Simulation summary

We ran DFT-PBEsol on klockmannite copper(II) selenide (P6_3/mmc) (-2% uniaxial strain parallel to [0001]) and found that its mean density of states in a window of roughly ±0.4 eV centred on EF is 0.344 states/eV per atom, its E_strain is 3.439 meV/atom and its uniaxial stress (tension positive) is -2.731 GPa.